Within HISS, a Ge dangling bond (backed by two Si and one Ge) near the interface of SiO2 on relaxed Si0.5Ge0.5(001) (0.5 Å into the Si0.5Ge0.5 from interface 2, total charge 0, reaction: Ge-H + H′2 → Ge-H′ + HH′) (remark: one path at one site in one model; the same calculation in HSE06 missed its lab check) is found to have an energy of the initial state relative to the neutral passivated site alone and H2 in the gas of 0.26 eV, an energy of the transition state relative to the neutral passivated site alone and H2 in the gas of 2.77 eV and an energy of the final state relative to the neutral passivated site alone and H2 in the gas of 0.26 eV.